Computed values

## ordered K<sub>0.75</sub>Rb<sub>0.25</sub>LiTe [#107]
HSE06 results
theoretical E<sub>gap</sub>: 3.22 eV